## 2H-MoTe2 (P63/mmc), interstitial Mg
r²SCAN+rVV10 results
remark: a lower state may be missing
unpaired electrons (charge +2): 0.0
unpaired electrons (charge +1): 1
unpaired electrons (charge 0): 0.0
local moment on the Mg atom (charge +1, in its PAW sphere): 0.04 μB

## RuSi (Pm-3m), F bound to the Ru vacancy, F neighboring 3 Si and 1 Ru, vacancy creation included, reference states: F2(g) for added F, elemental ruthenium for removed Ru
PBEsol on rescaled r²SCAN geometries results
remark: not checked against measurements
solution energy (without zero-point energy): 1.59 eV
solution energy (with zero-point energy from r2SCAN): 1.60 eV

## a-InGaZnO4 at a low density of 5.24 g/cm³, O atom (bonded to 1 In, 1 Ga and 2 Zn; to 1 In, 1 Ga and 1 Zn without the defect; 3.91 Å from the defect) at an O vacancy holding one H (charge +1; as H on metal; the missing O was bonded to 1 In and 2 Zn; nearest metals In at 1.9 Å, Zn at 2.2 Å, Zn at 2.3 Å, Zn at 3.3 Å and In at 4.1 Å)
HSE06 on r²SCAN geometries results
remark: such values missed their lab check; a learned potential made the glass; includes a lasting rearrangement of the glass
quadrupole coupling C_Q of ¹⁷O: 3.47 MHz

## shorted FeCAP made of (001)-oriented Pca21 Hf0.5Zr0.5O2 and W(110) electrodes, 8 cation planes thick, ordered alloy, bcc W strained to fit the film, abrupt single-domain model, polarization counted from cubic fluorite, with Ti in place of all the outermost cations at its top interface, polarized toward the top interface, planes counted from the interface that the polarization points away from
r²SCAN+rVV10 results
remark: not checked against measurements
density of states at the Fermi level in cation plane 7: 0.010 per eV per cation
density of states at the Fermi level in cation plane 8: 0.35 per eV per cation